DFT results

Q: What does r2SCAN give for Ir4NiY2Ge3 (space group P-4m2)?
A: The log moment slope with log volume is 10.7 and the hydrostatic bulk modulus is 178 GPa.

Q: What does r2SCAN give for CaEu2SbO6 (space group P21/c)?
A: The log moment slope with log volume is 0.02 and the hydrostatic bulk modulus is 138 GPa.

Q: What does r2SCAN give for Ru3YbB2 (space group P6/mmm)?
A: The log moment slope with log volume is 5.43 and the hydrostatic bulk modulus is 226 GPa.

Q: What does r2SCAN give for PdNi2CoN (space group P4/mmm)?
A: The log moment slope with log volume is 0.92 and the hydrostatic bulk modulus is 215 GPa.